Relaxed structures from a DFT study of Sn on Te's site in Bi3SbTe6 (R-3m)

They can include metastable forms and reference structures, such as a clean host or a free molecule. Learned potentials proposed many of the starting structures, and made any amorphous part.

A periodic cell (Bi36Sb12SnTe71), relaxed in r2SCAN+rVV10:
120
Lattice="-4.3691 -12.6126 10.4233 -13.1074 2.5225 10.4233 -13.1074 -2.5225 -10.4233" pbc="T T T"
Te -13.102 -2.518 -10.373
Te -10.841 -3.798 -6.583
Te -15.117 -3.688 -6.381
Sn -13.159 -2.553 -4.408
Te -15.357 -6.29 -3.766
Te -17.509 -2.594 -3.767
Te -8.727 -2.559 -3.731
Bi -13.176 -4.883 -2.325
Bi -15.192 -1.373 -2.348
Sb -8.811 -5.072 -2.105
Bi -6.472 -1.241 -2.073
Bi -15.285 -8.83 -1.995
Sb -17.5 -5.052 -1.954
Bi -19.66 -1.252 -1.999
Bi -10.811 -1.192 -1.922
Te -8.775 -0.025 -0.053
Te -15.3 -11.35 0.044
Te -21.849 -7.571 0.02
Te -17.475 -7.569 0.004
Te -13.087 -7.554 0.03
Te -8.727 -7.556 0.036
Te -24.041 -3.779 0.032
Te -19.658 -3.783 0.002
Te -15.283 -3.779 -0.017
Te -10.933 -3.794 0.017
Te -21.848 -0.005 0.043
Te -13.125 -0.013 0.001
Te -4.381 0.004 0.023
Te -6.495 -3.751 0.121
Bi -13.095 -10.038 2.017
Bi -15.278 -6.26 1.998
Sb -4.529 -2.608 1.955
Bi -17.433 -2.523 2.004
Sb -13.12 -2.525 1.994
Bi -19.586 -13.852 2.142
Bi -15.201 -13.824 2.112
Bi -21.824 -10.07 2.054
Sb -17.44 -10.052 2.056
Bi -6.587 -6.354 2.109
Bi -24.029 -6.288 2.069
Bi -19.626 -6.279 2.072
Bi -10.929 -6.306 2.058
Bi -8.84 -2.574 2.071
Sb -21.795 -2.507 2.07
Bi -26.155 -2.491 2.158
Te -15.377 -8.853 3.747
Te -6.544 -1.325 3.749
Te -13.079 -12.596 3.828
Te -17.459 -12.543 3.833
Te -24.096 -8.872 3.763
Te -10.877 -8.866 3.775
Te -6.618 -8.899 3.803
Te -19.618 -8.847 3.767
Te -21.829 -4.993 3.772
Te -17.463 -5.036 3.802
Te -13.128 -4.98 3.753
Te -4.399 -4.992 3.764
Te -19.707 -1.309 3.756
Te -15.24 -1.303 3.752
Te -11.037 -1.304 3.768
Te -21.837 -12.596 3.873
Te -26.206 -5.052 3.861
Te -8.768 -5.056 3.857
Te -21.841 -7.563 6.647
Te -4.336 -7.556 6.647
Te -13.102 -7.538 6.613
Te -23.954 -3.774 6.638
Te -17.421 0.004 6.626
Te -8.726 0.016 6.641
Te -24.087 -11.304 6.703
Te -19.608 -11.286 6.651
Te -15.337 -11.327 6.702
Te -10.851 -11.31 6.676
Te -6.587 -11.311 6.712
Te -26.192 -7.63 6.711
Te -17.469 -7.625 6.705
Te -8.725 -7.626 6.701
Te -19.695 -3.74 6.698
Te -15.222 -3.742 6.706
Te -10.977 -3.743 6.704
Te -6.493 -3.747 6.711
Te -13.092 -0.057 6.722
Sb -26.213 -10.097 8.438
Bi -21.84 -10.096 8.408
Sb -17.487 -10.108 8.421
Sb -8.721 -10.089 8.447
Bi -4.36 -10.079 8.414
Bi -13.094 -10.035 8.365
Bi -24.034 -6.329 8.43
Bi -19.68 -6.317 8.41
Bi -15.291 -6.313 8.405
Bi -10.925 -6.307 8.412
Bi -6.543 -6.323 8.402
Bi -17.433 -2.511 8.401
Bi -8.751 -2.502 8.398
Bi -15.268 1.271 8.449
Bi -10.904 1.254 8.414
Sb -13.097 -2.515 8.464
Te -21.833 -12.604 10.446
Te -10.936 -8.85 10.438
Te -6.577 -8.857 10.437
Te -19.659 -8.824 10.45
Te -15.296 -8.837 10.436
Te -24.023 -8.822 10.454
Te -17.474 -5.04 10.463
Te -13.104 -5.046 10.457
Te -15.275 -1.251 10.47
Bi -23.977 -11.368 12.447
Bi -15.358 -11.361 12.454
Bi -19.654 -11.349 12.475
Sb -21.845 -7.568 12.465
Bi -17.465 -7.58 12.492
Sb -13.103 -7.572 12.468
Bi -15.274 -3.772 12.494
Bi -10.857 -11.314 12.575
Te -21.843 -10.036 14.194
Te -13.134 -10.042 14.187
Te -15.236 -6.347 14.2
Te -17.48 -10.104 14.254
Te -15.213 -8.787 17.128

A periodic cell (Bi36Sb12SnTe71, charge -1, atomic moments summing to 0.6 μB), relaxed in r2SCAN+rVV10:
120
Lattice="-4.3691 -12.6126 10.4233 -13.1074 2.5225 10.4233 -13.1074 -2.5225 -10.4233" pbc="T T T"
Te -13.103 -2.518 -10.406
Te -15.307 -3.793 -6.599
Te -10.906 -3.784 -6.595
Sn -13.07 -2.501 -4.189
Te -15.361 -6.28 -3.778
Te -17.492 -2.597 -3.783
Te -8.68 -2.574 -3.79
Bi -13.123 -4.912 -2.314
Bi -15.192 -1.344 -2.317
Bi -10.985 -1.302 -2.319
Bi -15.28 -8.833 -2.021
Sb -17.474 -5.044 -1.985
Sb -8.75 -5.032 -2.007
Bi -19.663 -1.252 -2.026
Bi -6.535 -1.248 -2.029
Te -19.656 -11.355 0.02
Te -15.289 -11.352 0.009
Te -21.843 -7.563 0.014
Te -17.472 -7.581 0.018
Te -13.091 -7.56 0.01
Te -8.722 -7.546 -0.009
Te -24.034 -3.776 0.016
Te -19.674 -3.772 0.017
Te -15.276 -3.773 -0.014
Te -10.92 -3.765 -0.012
Te -6.521 -3.766 0.026
Te -13.095 -0.009 -0.018
Te -8.733 0.004 0.017
Te -4.355 0.005 0.02
Bi -13.089 -10.039 2.017
Bi -15.264 -6.257 2.006
Bi -10.911 -6.261 2.002
Bi -17.423 -2.519 2.004
Sb -13.09 -2.506 1.995
Bi -8.776 -2.536 2.011
Bi -19.661 -13.854 2.094
Bi -15.245 -13.84 2.091
Bi -21.832 -10.111 2.07
Sb -17.445 -10.065 2.058
Bi -24.026 -6.288 2.054
Bi -19.63 -6.288 2.057
Bi -6.566 -6.3 2.061
Bi -26.198 -2.503 2.081
Sb -21.805 -2.502 2.054
Sb -4.383 -2.513 2.056
Te -10.856 -8.85 3.743
Te -15.35 -8.842 3.741
Te -13.102 -4.968 3.739
Te -19.703 -1.302 3.74
Te -15.224 -1.292 3.741
Te -10.993 -1.298 3.748
Te -6.512 -1.305 3.75
Te -21.853 -12.615 3.831
Te -17.473 -12.595 3.825
Te -13.085 -12.6 3.806
Te -24.092 -8.862 3.761
Te -19.595 -8.852 3.762
Te -6.616 -8.868 3.765
Te -26.213 -5.043 3.831
Te -21.833 -4.977 3.759
Te -17.457 -5.032 3.796
Te -8.749 -5.041 3.813
Te -4.379 -4.982 3.762
Te -19.59 -11.292 6.641
Te -15.314 -11.278 6.631
Te -21.836 -7.56 6.62
Te -13.094 -7.567 6.617
Te -4.351 -7.556 6.631
Te -23.936 -3.748 6.648
Te -17.467 0.012 6.622
Te -8.727 0.011 6.627
Te -24.078 -11.311 6.676
Te -10.845 -11.306 6.678
Te -6.6 -11.313 6.687
Te -26.2 -7.617 6.68
Te -17.46 -7.628 6.679
Te -8.726 -7.626 6.684
Te -19.698 -3.733 6.689
Te -15.22 -3.74 6.676
Te -10.976 -3.742 6.682
Te -6.484 -3.745 6.7
Te -13.098 -0.057 6.687
Sb -26.216 -10.09 8.413
Bi -21.841 -10.093 8.384
Sb -17.478 -10.114 8.412
Bi -13.098 -10.086 8.388
Sb -8.735 -10.091 8.417
Bi -4.367 -10.08 8.396
Bi -24.024 -6.303 8.392
Bi -19.666 -6.313 8.381
Bi -15.286 -6.313 8.381
Bi -10.933 -6.311 8.392
Bi -6.547 -6.32 8.396
Bi -17.463 -2.509 8.389
Sb -13.113 -2.522 8.423
Bi -8.749 -2.511 8.392
Bi -15.295 1.257 8.404
Bi -10.916 1.257 8.397
Te -26.215 -12.608 10.429
Te -21.835 -12.605 10.425
Te -24.017 -8.821 10.416
Te -19.643 -8.828 10.409
Te -15.289 -8.825 10.422
Te -10.915 -8.822 10.437
Te -17.468 -5.04 10.433
Te -13.101 -5.037 10.435
Te -15.279 -1.252 10.445
Bi -23.982 -11.355 12.438
Bi -19.62 -11.363 12.417
Bi -15.322 -11.366 12.428
Bi -10.959 -11.369 12.445
Sb -21.842 -7.565 12.463
Bi -17.472 -7.58 12.477
Sb -13.1 -7.575 12.462
Bi -15.272 -3.77 12.472
Te -17.483 -10.101 14.228
Te -21.832 -10.027 14.16
Te -13.126 -10.033 14.173
Te -15.242 -6.342 14.184
Te -15.226 -8.787 17.106

A periodic cell (Bi36Sb12SnTe71, charge +1, atomic moments summing to 0.6 μB), relaxed in r2SCAN+rVV10:
120
Lattice="-4.3691 -12.6126 10.4233 -13.1074 2.5225 10.4233 -13.1074 -2.5225 -10.4233" pbc="T T T"
Te -13.107 -2.514 -10.38
Te -15.232 -3.731 -6.476
Te -10.956 -3.74 -6.524
Sn -13.27 -2.648 -4.547
Te -15.371 -6.289 -3.768
Te -17.485 -2.573 -3.75
Te -8.739 -2.566 -3.722
Bi -13.137 -4.911 -2.359
Bi -15.209 -1.291 -2.271
Sb -8.814 -5.076 -2.088
Bi -6.486 -1.256 -2.082
Bi -15.286 -8.856 -1.99
Sb -17.466 -5.052 -1.995
Bi -19.682 -1.233 -2.013
Bi -10.799 -1.18 -1.861
Te -15.288 -11.353 0.016
Te -21.847 -7.565 0.027
Te -17.477 -7.563 0.013
Te -8.735 -7.563 0.033
Te -13.088 -7.546 0.018
Te -24.039 -3.771 0.041
Te -15.268 -3.78 -0.015
Te -10.93 -3.801 0.016
Te -21.842 0 0.022
Te -17.41 -0.024 -0.045
Te -13.118 -0.003 0.006
Te -8.763 -0.018 -0.045
Te -4.391 0.003 0.021
Te -19.698 -3.752 0.061
Te -6.521 -3.763 0.102
Sb -4.539 -2.619 1.932
Bi -21.825 -10.069 2.046
Sb -17.439 -10.047 2.031
Bi -13.102 -10.025 2.006
Bi -15.273 -6.26 2.011
Sb -21.751 -2.54 2.032
Bi -17.406 -2.532 2.009
Sb -13.112 -2.523 2.001
Bi -19.615 -13.848 2.084
Bi -15.242 -13.836 2.119
Bi -6.59 -6.358 2.104
Bi -24.032 -6.287 2.069
Bi -19.613 -6.286 2.073
Bi -10.927 -6.308 2.066
Bi -8.827 -2.576 2.085
Bi -26.184 -2.502 2.123
Te -15.366 -8.86 3.745
Te -19.693 -1.324 3.748
Te -17.475 -12.552 3.813
Te -13.071 -12.607 3.807
Te -24.092 -8.872 3.764
Te -19.599 -8.86 3.757
Te -10.88 -8.873 3.769
Te -6.624 -8.903 3.798
Te -21.827 -4.983 3.762
Te -17.454 -5.036 3.812
Te -13.124 -4.978 3.759
Te -4.406 -4.99 3.753
Te -15.231 -1.302 3.758
Te -11.028 -1.302 3.78
Te -6.538 -1.324 3.75
Te -21.831 -12.594 3.868
Te -8.767 -5.059 3.859
Te -26.215 -5.046 3.857
Te -21.846 -7.555 6.642
Te -4.344 -7.551 6.64
Te -13.101 -7.539 6.614
Te -23.954 -3.787 6.63
Te -17.427 -0.004 6.617
Te -8.737 0.015 6.632
Te -24.086 -11.306 6.686
Te -19.607 -11.279 6.652
Te -15.328 -11.335 6.71
Te -10.849 -11.312 6.673
Te -6.596 -11.317 6.7
Te -26.203 -7.628 6.701
Te -17.464 -7.62 6.701
Te -8.73 -7.625 6.699
Te -19.7 -3.745 6.701
Te -15.222 -3.741 6.706
Te -10.976 -3.741 6.708
Te -6.491 -3.731 6.708
Te -13.099 -0.06 6.716
Sb -26.222 -10.106 8.424
Bi -21.854 -10.079 8.406
Sb -17.474 -10.094 8.416
Sb -8.731 -10.095 8.432
Bi -4.37 -10.079 8.395
Bi -13.093 -10.034 8.365
Bi -24.037 -6.348 8.433
Bi -19.682 -6.317 8.414
Bi -15.288 -6.318 8.412
Bi -10.928 -6.313 8.414
Bi -6.549 -6.315 8.397
Bi -17.45 -2.517 8.396
Bi -8.759 -2.498 8.394
Bi -15.284 1.264 8.432
Bi -10.914 1.254 8.402
Sb -13.109 -2.519 8.452
Te -10.932 -8.85 10.441
Te -24.017 -8.839 10.43
Te -19.662 -8.829 10.447
Te -15.296 -8.841 10.435
Te -6.566 -8.839 10.435
Te -17.478 -5.043 10.461
Te -13.103 -5.045 10.463
Te -15.286 -1.252 10.469
Bi -24.005 -11.372 12.473
Bi -19.648 -11.346 12.48
Bi -15.341 -11.346 12.489
Sb -21.844 -7.572 12.459
Bi -17.467 -7.577 12.491
Sb -13.096 -7.564 12.464
Bi -15.277 -3.777 12.495
Bi -10.844 -11.31 12.586
Te -21.847 -10.04 14.188
Te -13.129 -10.038 14.196
Te -15.237 -6.35 14.198
Te -17.486 -10.101 14.26
Te -15.222 -8.79 17.113

A periodic cell (Bi36Sb12SnTe71, charge -2), relaxed in r2SCAN+rVV10:
120
Lattice="-4.3691 -12.6126 10.4233 -13.1074 2.5225 10.4233 -13.1074 -2.5225 -10.4233" pbc="T T T"
Te -13.108 -2.523 -10.398
Te -15.34 -3.814 -6.629
Te -10.88 -3.807 -6.625
Sn -13.104 -2.52 -4.259
Te -15.374 -6.281 -3.739
Te -17.491 -2.607 -3.742
Te -8.725 -2.603 -3.746
Bi -13.114 -4.863 -2.303
Bi -15.141 -1.365 -2.302
Bi -11.077 -1.357 -2.296
Bi -15.282 -8.812 -2.001
Sb -17.473 -5.043 -1.965
Sb -8.752 -5.029 -1.981
Bi -19.645 -1.265 -2.008
Bi -6.565 -1.266 -2.016
Te -19.658 -11.356 0.026
Te -15.296 -11.36 0.026
Te -21.849 -7.567 0.014
Te -17.476 -7.571 0.005
Te -13.101 -7.573 0.017
Te -8.735 -7.566 0.007
Te -24.036 -3.781 0.02
Te -19.664 -3.782 0.003
Te -15.277 -3.774 -0.014
Te -10.937 -3.777 -0.005
Te -6.553 -3.786 0.01
Te -21.853 -0.004 0.026
Te -13.104 -0.011 0
Te -8.732 0.003 0.03
Te -4.36 0 0.025
Bi -13.092 -10.041 2.006
Bi -24.031 -6.297 2.048
Bi -19.637 -6.296 2.05
Bi -15.277 -6.267 1.987
Bi -10.927 -6.269 1.989
Bi -6.574 -6.296 2.046
Bi -17.436 -2.528 1.984
Sb -13.105 -2.519 1.972
Bi -8.78 -2.538 1.989
Sb -4.381 -2.508 2.044
Bi -19.678 -13.861 2.088
Bi -15.24 -13.839 2.098
Bi -21.843 -10.124 2.063
Sb -17.451 -10.085 2.059
Bi -26.208 -2.512 2.075
Sb -21.825 -2.499 2.054
Te -24.088 -8.86 3.742
Te -6.61 -8.863 3.741
Te -19.591 -8.849 3.741
Te -15.346 -8.838 3.727
Te -10.852 -8.847 3.73
Te -21.833 -4.979 3.738
Te -13.105 -4.964 3.716
Te -4.376 -4.977 3.738
Te -19.703 -1.306 3.725
Te -15.222 -1.3 3.714
Te -10.992 -1.3 3.719
Te -6.509 -1.309 3.728
Te -21.847 -12.612 3.812
Te -17.472 -12.563 3.799
Te -13.087 -12.6 3.798
Te -26.21 -5.044 3.812
Te -17.455 -5.032 3.774
Te -8.75 -5.039 3.783
Te -24.09 -11.312 6.719
Te -19.594 -11.297 6.675
Te -15.353 -11.303 6.672
Te -10.863 -11.32 6.713
Te -6.617 -11.316 6.72
Te -26.212 -7.64 6.724
Te -21.85 -7.571 6.655
Te -17.475 -7.642 6.713
Te -13.111 -7.584 6.652
Te -8.741 -7.648 6.715
Te -4.362 -7.569 6.666
Te -23.947 -3.754 6.682
Te -6.495 -3.753 6.723
Te -19.722 -3.744 6.72
Te -15.228 -3.748 6.713
Te -10.989 -3.75 6.713
Te -13.108 -0.07 6.718
Te -17.485 0.005 6.657
Te -8.732 0.008 6.66
Bi -21.835 -10.1 8.408
Sb -17.483 -10.123 8.427
Bi -13.121 -10.11 8.403
Sb -8.737 -10.097 8.449
Bi -4.363 -10.081 8.422
Bi -24.028 -6.289 8.41
Bi -19.674 -6.316 8.397
Bi -15.289 -6.318 8.401
Bi -10.936 -6.319 8.406
Bi -6.545 -6.317 8.412
Bi -17.475 -2.51 8.405
Bi -8.743 -2.515 8.409
Bi -15.295 1.26 8.423
Bi -10.914 1.259 8.421
Sb -26.211 -10.089 8.455
Sb -13.108 -2.52 8.452
Te -21.846 -12.602 10.442
Te -24.026 -8.827 10.437
Te -19.653 -8.826 10.432
Te -15.29 -8.827 10.435
Te -10.916 -8.824 10.442
Te -17.473 -5.046 10.44
Te -13.105 -5.041 10.437
Te -15.284 -1.259 10.444
Bi -23.982 -11.359 12.427
Bi -19.633 -11.372 12.411
Bi -15.326 -11.375 12.414
Bi -10.98 -11.385 12.423
Sb -13.103 -7.583 12.446
Sb -21.851 -7.571 12.456
Bi -17.475 -7.592 12.471
Bi -15.281 -3.774 12.467
Te -17.476 -10.103 14.21
Te -21.829 -10.022 14.154
Te -13.117 -10.021 14.152
Te -15.227 -6.343 14.161
Te -15.227 -8.791 17.144

A periodic cell (Bi36Sb12SnTe71), relaxed in r2SCAN+rVV10:
120
Lattice="-4.3691 -12.6126 10.4233 -13.1074 2.5225 10.4233 -13.1074 -2.5225 -10.4233" pbc="T T T"
Te -13.093 -2.512 -10.358
Te -14.93 -3.575 -6.303
Sn -13.169 -2.548 -4.092
Te -17.555 -2.607 -3.754
Te -15.382 -6.326 -3.744
Te -8.658 -2.589 -3.75
Bi -13.168 -4.965 -2.258
Bi -15.269 -1.32 -2.278
Bi -10.868 -1.227 -2.241
Bi -15.291 -8.84 -1.987
Sb -8.794 -5.07 -2.049
Sb -17.496 -5.048 -1.979
Bi -19.67 -1.261 -1.995
Bi -6.458 -1.21 -2.025
Te -13.124 -0.023 -0.055
Te -8.799 -0.041 -0.076
Te -19.667 -11.366 0.04
Te -21.849 -7.573 0.029
Te -17.481 -7.562 0.006
Te -8.724 -7.549 0.03
Te -19.651 -3.797 0.004
Te -15.29 -3.782 -0.028
Te -10.944 -3.789 -0.028
Te -17.505 0.013 0.047
Te -15.296 -11.354 0.063
Te -13.104 -7.595 0.058
Te -24.033 -3.779 0.052
Te -6.466 -3.736 0.118
Te -21.85 0.002 0.057
Bi -15.292 -6.257 2.001
Bi -10.939 -6.282 2.012
Bi -8.861 -2.555 2.011
Sb -4.542 -2.602 1.984
Bi -17.437 -2.538 2.004
Sb -13.132 -2.53 1.95
Bi -15.197 -13.824 2.104
Bi -21.845 -10.098 2.055
Bi -13.097 -10.05 2.052
Sb -17.452 -10.038 2.053
Bi -6.602 -6.355 2.1
Bi -24.04 -6.305 2.06
Bi -19.638 -6.292 2.066
Sb -21.789 -2.531 2.06
Bi -19.578 -13.827 2.161
Bi -26.127 -2.481 2.164
Te -24.104 -8.882 3.739
Te -15.364 -8.82 3.747
Te -13.119 -4.952 3.714
Te -4.397 -4.981 3.746
Te -15.219 -1.303 3.712
Te -11.035 -1.295 3.712
Te -6.562 -1.324 3.712
Te -21.875 -12.621 3.817
Te -13.074 -12.601 3.843
Te -17.439 -12.48 3.801
Te -6.609 -8.892 3.773
Te -19.621 -8.847 3.754
Te -10.852 -8.844 3.753
Te -26.2 -5.052 3.839
Te -21.827 -4.995 3.757
Te -17.465 -5.036 3.796
Te -8.772 -5.036 3.805
Te -23.884 -1.29 3.8
Te -19.676 -1.321 3.751
Te -13.103 -7.542 6.639
Te -24.111 -11.317 6.734
Te -19.639 -11.286 6.667
Te -15.33 -11.265 6.653
Te -10.834 -11.301 6.701
Te -6.587 -11.313 6.738
Te -26.203 -7.644 6.743
Te -21.856 -7.567 6.678
Te -17.483 -7.624 6.715
Te -8.732 -7.631 6.722
Te -4.351 -7.571 6.676
Te -23.943 -3.782 6.685
Te -6.511 -3.757 6.725
Te -19.697 -3.737 6.739
Te -15.219 -3.735 6.724
Te -10.988 -3.739 6.725
Te -13.093 -0.062 6.739
Te -17.419 0.012 6.666
Te -8.746 0.008 6.672
Bi -21.847 -10.093 8.419
Sb -17.492 -10.103 8.438
Bi -4.354 -10.082 8.442
Bi -13.08 -10.047 8.383
Bi -24.033 -6.338 8.45
Bi -19.665 -6.308 8.415
Bi -15.291 -6.306 8.405
Bi -10.923 -6.297 8.41
Bi -6.545 -6.319 8.416
Bi -17.411 -2.498 8.427
Bi -8.75 -2.507 8.412
Bi -10.91 1.26 8.437
Sb -26.213 -10.102 8.471
Sb -8.709 -10.084 8.455
Sb -13.103 -2.51 8.477
Bi -15.256 1.271 8.454
Te -8.721 -12.596 10.449
Te -19.653 -8.831 10.429
Te -15.305 -8.833 10.413
Te -10.932 -8.84 10.432
Te -13.109 -5.04 10.45
Te -24.031 -8.828 10.472
Te -17.473 -5.037 10.458
Te -15.259 -1.245 10.473
Bi -19.631 -11.372 12.42
Bi -15.353 -11.379 12.391
Bi -23.983 -11.374 12.475
Bi -10.92 -11.356 12.471
Sb -21.861 -7.584 12.472
Bi -17.47 -7.592 12.48
Sb -13.117 -7.59 12.451
Bi -15.277 -3.768 12.478
Te -13.14 -10.052 14.13
Te -17.468 -10.115 14.205
Te -21.807 -10.033 14.167
Te -15.23 -6.347 14.167
Te -15.224 -8.793 17.165

A periodic cell (Bi36Sb12SnTe71, charge +2), relaxed in r2SCAN+rVV10:
120
Lattice="-4.3691 -12.6126 10.4233 -13.1074 2.5225 10.4233 -13.1074 -2.5225 -10.4233" pbc="T T T"
Te -15.241 -3.74 -6.579
Sn -13.207 -2.421 -4.873
Te -17.483 -2.582 -3.77
Te -15.316 -6.253 -3.704
Te -10.889 -6.246 -3.698
Te -8.762 -2.571 -3.698
Bi -15.107 -1.352 -2.345
Bi -15.315 -8.885 -2.087
Sb -8.792 -5.076 -2.066
Sb -17.476 -4.969 -2.064
Bi -6.505 -1.257 -2.094
Bi -19.663 -1.238 -2.009
Bi -13.141 -5.175 -1.818
Bi -10.821 -1.17 -1.837
Te -17.476 -15.129 0.014
Te -19.669 -11.355 0.012
Te -15.295 -11.324 0.001
Te -21.841 -7.562 0.006
Te -17.471 -7.584 0.05
Te -8.748 -7.556 0.02
Te -13.104 -7.533 -0.037
Te -24.03 -3.776 0.005
Te -19.639 -3.782 -0.008
Te -15.304 -3.749 0.001
Te -17.44 -0.02 0.001
Te -13.145 -0.014 -0.001
Te -8.767 -0.024 -0.04
Te -4.392 0 0.011
Te -10.911 -3.788 0.052
Te -6.527 -3.755 0.086
Sb -17.473 -9.882 1.881
Sb -4.531 -2.61 1.887
Bi -19.656 -13.861 2
Bi -15.252 -13.884 2.037
Bi -21.842 -10.056 2.023
Bi -24.052 -6.289 2.03
Sb -21.795 -2.529 1.969
Sb -13.119 -2.5 2.013
Bi -13.105 -10.185 2.132
Bi -6.573 -6.353 2.069
Bi -10.897 -6.297 2.093
Bi -19.676 -6.246 2.062
Bi -15.291 -6.208 2.078
Bi -26.187 -2.528 2.053
Bi -17.467 -2.51 2.061
Bi -8.796 -2.546 2.13
Te -24.1 -8.861 3.72
Te -19.6 -8.824 3.706
Te -15.378 -8.818 3.709
Te -4.389 -4.972 3.722
Te -21.857 -4.934 3.732
Te -23.924 -1.296 3.74
Te -19.724 -1.285 3.725
Te -15.231 -1.281 3.75
Te -6.508 -1.308 3.731
Te -21.825 -12.586 3.812
Te -17.488 -12.633 3.81
Te -13.085 -12.644 3.8
Te -10.861 -8.873 3.757
Te -6.624 -8.891 3.753
Te -8.74 -5.058 3.848
Te -26.207 -5.037 3.802
Te -17.482 -5.021 3.824
Te -13.1 -4.946 3.765
Te -11.02 -1.273 3.769
Te -21.828 -7.599 6.637
Te -4.387 -7.584 6.611
Te -13.116 -7.547 6.628
Te -17.452 -0.012 6.623
Te -8.725 0.011 6.639
Te -24.096 -11.318 6.704
Te -19.613 -11.313 6.669
Te -15.37 -11.343 6.732
Te -10.861 -11.305 6.685
Te -6.62 -11.321 6.702
Te -26.205 -7.646 6.68
Te -17.489 -7.649 6.717
Te -8.747 -7.637 6.705
Te -19.724 -3.751 6.71
Te -15.239 -3.748 6.709
Te -10.991 -3.741 6.713
Te -6.488 -3.743 6.699
Te -13.118 -0.073 6.706
Sb -26.224 -10.099 8.414
Bi -21.836 -10.113 8.416
Sb -17.48 -10.101 8.439
Sb -8.74 -10.091 8.42
Bi -4.373 -10.092 8.391
Bi -13.103 -10.033 8.376
Bi -23.988 -6.372 8.38
Bi -19.673 -6.326 8.415
Bi -15.296 -6.318 8.402
Bi -10.941 -6.297 8.41
Bi -6.565 -6.312 8.371
Bi -17.461 -2.523 8.393
Sb -13.114 -2.522 8.432
Bi -8.743 -2.491 8.393
Bi -10.913 1.249 8.373
Bi -15.298 1.259 8.404
Te -26.22 -12.595 10.412
Te -24.049 -8.797 10.424
Te -19.672 -8.825 10.442
Te -15.307 -8.837 10.42
Te -10.94 -8.847 10.424
Te -17.485 -5.038 10.443
Te -13.111 -5.042 10.434
Te -15.289 -1.248 10.45
Bi -23.943 -11.407 12.374
Sb -21.85 -7.57 12.423
Sb -13.114 -7.557 12.427
Bi -19.661 -11.332 12.481
Bi -15.354 -11.338 12.466
Bi -17.476 -7.574 12.474
Bi -15.29 -3.771 12.474
Bi -10.865 -11.294 12.551
Te -21.856 -10.016 14.148
Te -17.479 -10.078 14.239
Te -13.13 -10.015 14.152
Te -15.229 -6.337 14.158
Te -15.236 -8.793 17.117

A periodic cell (Bi36Sb12SnTe71, charge +3, atomic moments summing to 0.6 μB), relaxed in r2SCAN+rVV10:
120
Lattice="-4.3691 -12.6126 10.4233 -13.1074 2.5225 10.4233 -13.1074 -2.5225 -10.4233" pbc="T T T"
Te -10.924 -3.768 -6.669
Te -15.258 -3.773 -6.649
Sn -13.087 -2.567 -5.064
Te -15.307 -6.25 -3.761
Te -10.902 -6.246 -3.737
Te -17.452 -2.581 -3.74
Te -8.762 -2.582 -3.722
Sb -17.423 -5.043 -2.162
Bi -15.29 -8.869 -2.074
Sb -8.803 -5.08 -2.084
Bi -19.724 -1.251 -2.107
Bi -6.515 -1.264 -2.096
Bi -13.11 -4.943 -2.037
Bi -15.377 -1.207 -1.86
Bi -10.825 -1.218 -1.875
Te -13.115 -7.492 -0.06
Te -17.439 -0.034 -0.074
Te -8.789 -0.04 -0.062
Te -15.286 -11.347 -0.044
Te -17.476 -7.589 0.027
Te -8.749 -7.568 -0.006
Te -19.67 -3.78 0.038
Te -15.309 -3.816 0.017
Te -10.922 -3.806 0.023
Te -13.112 0.001 0.03
Te -4.395 -0.015 -0.007
Te -6.544 -3.779 0.059
Sb -21.68 -2.629 1.826
Sb -17.471 -9.945 1.864
Sb -4.538 -2.647 1.852
Bi -19.659 -13.867 1.965
Bi -15.298 -13.859 1.962
Bi -21.846 -10.083 1.998
Bi -13.114 -10.047 1.99
Bi -24.037 -6.316 2.014
Bi -26.212 -2.565 1.974
Sb -13.107 -2.531 2.014
Bi -6.584 -6.366 2.06
Bi -19.655 -6.323 2.065
Bi -15.28 -6.274 2.073
Bi -10.912 -6.313 2.051
Bi -8.792 -2.561 2.106
Bi -17.423 -2.547 2.1
Te -17.471 -12.599 3.734
Te -24.089 -8.876 3.707
Te -19.585 -8.891 3.705
Te -15.368 -8.879 3.698
Te -10.869 -8.889 3.712
Te -21.833 -4.961 3.694
Te -4.396 -4.99 3.702
Te -19.715 -1.314 3.698
Te -6.509 -1.328 3.712
Te -21.823 -12.608 3.781
Te -13.128 -12.583 3.757
Te -17.473 -5.056 3.825
Te -8.748 -5.073 3.823
Te -26.208 -5.049 3.766
Te -13.097 -4.975 3.754
Te -15.209 -1.289 3.758
Te -11.015 -1.295 3.76
Te -24.098 -11.318 6.65
Te -13.117 -7.564 6.616
Te -4.373 -7.57 6.598
Te -21.853 -7.548 6.606
Te -17.47 -0.021 6.603
Te -8.764 -0.018 6.588
Te -19.59 -11.374 6.712
Te -15.364 -11.365 6.714
Te -10.863 -11.322 6.672
Te -6.63 -11.333 6.676
Te -17.485 -7.657 6.696
Te -8.751 -7.65 6.688
Te -26.211 -7.634 6.664
Te -19.734 -3.758 6.688
Te -15.239 -3.763 6.695
Te -10.999 -3.764 6.694
Te -6.499 -3.758 6.661
Te -13.122 -0.083 6.688
Bi -4.381 -10.091 8.341
Bi -21.852 -10.045 8.345
Bi -8.759 -2.531 8.348
Sb -26.226 -10.105 8.371
Sb -17.478 -10.1 8.413
Bi -13.11 -10.055 8.357
Sb -8.748 -10.102 8.402
Bi -24.032 -6.339 8.397
Bi -19.676 -6.327 8.399
Bi -15.294 -6.337 8.397
Bi -10.943 -6.332 8.401
Bi -6.559 -6.332 8.351
Bi -17.478 -2.539 8.36
Sb -13.123 -2.539 8.405
Bi -15.314 1.244 8.37
Bi -10.925 1.249 8.353
Te -26.196 -12.612 10.383
Te -10.94 -8.863 10.41
Te -24.024 -8.844 10.381
Te -19.672 -8.846 10.408
Te -15.295 -8.848 10.417
Te -6.559 -8.84 10.398
Te -17.488 -5.051 10.421
Te -13.111 -5.053 10.422
Te -8.73 -5.049 10.41
Te -15.3 -1.265 10.43
Te -10.913 -1.262 10.412
Sb -21.847 -7.572 12.396
Bi -17.474 -7.575 12.44
Sb -13.111 -7.566 12.407
Bi -24.093 -11.317 12.518
Bi -19.64 -11.328 12.49
Bi -15.313 -11.329 12.5
Bi -10.864 -11.325 12.529
Bi -15.291 -3.797 12.456
Te -21.858 -10.015 14.146
Te -15.231 -6.354 14.141
Te -17.48 -10.08 14.23
Te -13.105 -10.016 14.158
Te -19.733 -6.386 14.155
Te -15.241 -8.804 17.083
Te -17.477 -10.093 20.821
